Computed values

formula & symmetry & case & theory & remark & result \\
\hline
orthorhombic CaNiGa₄ & Pmma & V(Ga)× (next to 2 Ni), 24-atom host supercell, chemical potentials taken from the elemental phases & PET-OMat-S (machine-learned potential) & - & formation energy 0.68 eV \\
orthorhombic Al₂VO₅(001) surface & Cmcm & 4.8 Å thick film & r2SCAN+D3(BJ)-ATM & - & magnetic moment 0.12 μB per atom \\
trigonal Li₃SmBi₂ & P3̄m1 & - & PBEsol & doubtful & density of states within about 0.2 eV of the Fermi level 1.780 states/eV per atom \\
orthorhombic HgZnSe₂ & Pmn2₁ & - & LDA & - & theoretical gap between filled and empty levels 0.000 eV \\